Q: What does HSE06 give for the Mg(Al)–S(N) complex in 2H-AlN (charge +1, spin 1/2, about Cs symmetry, nucleus: Al with 4 N at 1.86 to 1.96 Å, 1.96 Å from the atom with the most spin)?
A: The ²⁷Al quadrupolar coupling constant is 10.9 MHz, the asymmetry parameter η is 0.23, the ∫(ρ↑ − ρ↓) dV over the atom's Voronoi cell is 0.003 electrons, the site-projected net spin of s character (PAW sphere) is -0.003 electrons, the local p-channel spin population (PAW-sphere projection) is -0.001 electrons and the atomic d spin population ρ_d (PAW sphere) is 0.005 electrons.